We ran DFT-HSE06 on the (001) facet of Ge₂Si₃ [C2/c] (hydrogen-terminated film, 6.2 Å thick) and found that its ionisation energy is 5.53 eV.
We ran DFT-r2SCAN on the (110) facet of GaNi₂V [P4/mmm] (film thickness 3.7 Å) and found that its E_vac − EF is 4.46 eV.
When the (100) facet of Li₂KSbSe₄ [I-42m] (film thickness 7.0 Å) is calculated with DFT-r2SCAN, the surface energy γ is 0.24 J m-2.
We ran DFT-r2SCAN on Cu₂RuW [P4/mmm] and found that its C33 is 272.5 GPa, its C44 is 125.7 GPa, its Poisson's ratio (Voigt–Reuss–Hill average) is 0.360, its vL (polycrystal) is 5.125 km/s, its transverse elastic wave velocity in the polycrystal is 2.396 km/s and its Debye temperature from elastic constants is 339.9 K.
We ran DFT-HSE06 on WSeO₆ [R-3] (remark: doubtful: it includes the strain energy of another functional's geometry) and found that its mixing enthalpy with respect to R-3c WO₃ and R-3c SeO₃ is -16.34 meV atom⁻¹.
We ran DFT-r2SCAN on PtRb₂H₆ [Fm-3m] and found that its calculated bandgap is 4.39 eV.
We ran DFT-PBEsol on S_I (site 2 of 4) in RaI₄ [P-1] (1 in every 24 substituted) and found that its net magnetic moment of the simulation cell (spin only) is 0.998 μ_B and its maximum local spin moment is 0.268 μ_B.
We ran optB88-vdW on Cu2Al4AsPSe4 [C222] (remark: doubtful: it includes the strain energy of another functional's geometry) and found that its mixing enthalpy with respect to I-4m2 CuAl₂AsSe₂ and I-4m2 CuAl₂PSe₂ is 0.539 meV atom⁻¹.
We ran mBEEF on Sn substituting for Mg (site 2 of 3) in Mg7In [P-6m2] (2.38% Sn) and found that its density of states within about 0.4 eV of the Fermi energy is 0.401 states/eV per atom.
We ran r²SCAN+D3(BJ) on S_F (site 1 of 3) in Au₂MgF₈ [C2/m] (1 in every 24 substituted) and found that its calculated largest energy gap near the Fermi level is 0.836 eV and its calculated occupied-unoccupied gap is 0.836 eV.
When ZnSnSSe [P3m1] is calculated with rVV10, the incompressibility is 29 GPa.
When NiPdCo₃Fe₅ [P4mm] is calculated with DFT-r2SCAN (remark: doubtful: it relaxed to a cell whose proportions differ from the given one's by over 8%), the density of states within about 0.2 eV of the Fermi energy is 0.707 states/eV per atom, the spin polarization P close to the Fermi level is -63.20 %, the GH is 64.82 GPa, the aggregate Young's modulus Y (VRH) is 174.4 GPa, the C11 is 237.6 GPa and the C12 is 144.5 GPa.
When C_N in PdMn₇N₂ [P4/mmm] (1 in every 8 substituted) is calculated with DFT-PBEsol (remark: doubtful), the density of states within about 0.4 eV of the Fermi energy is 0.940 states/eV per atom, the spin polarization P close to the Fermi level is -19.28 %, the net magnetic moment of the simulation cell (spin only) is 26.66 μ_B and the maximum local spin moment is 2.909 μ_B.
We ran DFT-PBEsol on the (010) facet of Ga₄InSb₅ [Imm2] (film thickness 10.9 Å) and found that its conduction band minimum below the vacuum level is 4.04 eV.
We ran MACE-MPA-0 (machine-learned potential) on the (110) facet of AlMoTi₂ [P4/mmm] (film thickness 6.8 Å) and found that its surface energy γ is 2.01 J m-2.
When the (001) facet of Ag₄Pt₇ [C2/m] (film thickness 13.4 Å) is calculated with SG4 (remark: doubtful: it includes the strain energy of another functional's geometry), the surface energy γ is 1.87 J m-2.
We ran HSE12 on the (001) surface of La2Au4Ag3 [Fmmm] (7.2 Å film) and found that its calculated bandgap is 0.00 eV.
We ran HSE12s on the (10-10) facet of Al₃PtHf₃Ge₂ [P-62m] (film thickness 17.6 Å) (remark: doubtful: it includes the strain energy of another functional's geometry) and found that its surface energy γ is 1.35 J m-2.
We ran DFT-HSE06 on a neutral H vacancy (site 3 of 5) in InNH5OF4 [P-1] (24-atom cell, from the pure elements) (remark: doubtful: it includes the strain energy of another functional's geometry) and found that its ΔEf is 3.04 eV.
When GaIn₃Se₄ [Pm] is calculated with PBEsol+D3, the calculated Eg^dir is 0.324 eV.
When Gd_Ca in SnCaO₃ [R-3] (25% Gd doping) is calculated with BEEF-vdW (remark: doubtful), the net magnetic moment of the simulation cell (spin only) is 6.816 μ_B and the maximum local spin moment is 6.673 μ_B.
When Y_La in Al₄La [Immm] (1 in every 5 substituted) is calculated with DFT-r2SCAN (remark: doubtful: it includes the strain energy of another functional's geometry), the substitution energy E_sub is 0.66 eV.
When the (10-10) facet of Sn₃Pd₂RuMg₃ [P-62m] (film thickness 13.1 Å) is calculated with vdW-DF2, the E_vac − EF is 4.52 eV.
We ran DFT-HSE06 on Ni₂Ir₇Y₃ [C2/m] and found that its density of states within about 0.4 eV of the Fermi energy is 0.585 states/eV per atom.